Computed values

| Formula | Space group | Case | Theory | Remark | Result |
|---|---|---|---|---|---|
| FeAl₆ | Cmcm, no. 63 | antimony replacing iron, 1 of 4 replaced | r²SCAN | - | unit-cell edge length a 7.596 Å; b-axis lattice constant 6.631 Å; c-axis lattice parameter 8.732 Å; average distance from the dopant site to its 10 nearest neighbors 2.882 Å; relative variation of the volume per atom 7.454 % |
| ZrTeSe₄ | P2/m, no. 10 | - | rev-vdW-DF2 | - | mean atomic volume 27 Å^3/atom |
| Pt2NiCu5 | P-4m2 | - | PET-OMat-S (machine-learned potential) | - | incompressibility 177 GPa |
| Ti₄Zr₂C₅ | C2/m, no. 12 | - | PBEsol | - | N(E) within ~0.4 eV of EF 0.467 states/eV per atom |
| Pt₄Ni₃Sn | I4/mmm, no. 139 | - | PBEsol+DMFT | - | maximum PM-phase persistent d-shell moment 0.405 μB; maximum equal-time d-shell moment 1.059 μB; quasiparticle mass renormalisation 1.908 |
| Mg₁₅PbGe₈ | I4̄m2, no. 119 | - | HSE06 | - | N(E) within ~0.4 eV of EF 0.210 states/eV per atom |
| TiCu₂Al | P6₃/mmc, no. 194 | neutral titanium-on-aluminum antisite, 32-atom simulation cell | HSE06 | - | N(E) within ~0.4 eV of EF 0.383 states/eV per atom |
| Cd₂Zn₄S₃Se₃ | Pm, no. 6 | antimony replacing selenium (site 2 of 3), 1 of 6 replaced | HSE06 | doubtful: it includes the strain energy of another functional's geometry | energy of substitution 2.7 eV |
| AgAu₃Hg₄Se₃S | P1, no. 1 | - | SOGGA | doubtful: the gap is so narrow that the bands may be inverted | hole eff. mass (directional harmonic avg.) 0.231 m_e |
| Hf₃Ge₂(101) slab | P4/mbm, no. 127 | 9.7 Å thick | PBEsol | - | work function Φ 3.8 eV |
| K₂NaBi(101̄0) slab | P6₃/mmc, no. 194 | 4.9 Å thick | HSE06 | - | IP 2.0 eV |
| RuCoCu | - | thin (101̄0)-oriented layer, thickness ≈ 9 Å, Pt substituted for the outermost Cu | HISS | doubtful | work function Φ 4.6 eV |